First-principles data

## Ga dangling bond (backed by three As) with Si in place of the Ga near the interface of Al2O3 on In0.5Ga0.5As(110), 1.1 Å into In0.5Ga0.5As from interface 1 (top (110) face of In0.5Ga0.5As, in contact with Al2O3)
HISS results
remark: one site in one model; a hybrid's energy for a metal is a doubtful reference; not checked against measurements
passivation reaction energy (negative if exothermic) exchanging atoms with Si and α-Ga (Fermi level at mid-gap of In0.5Ga0.5As): 1.26 eV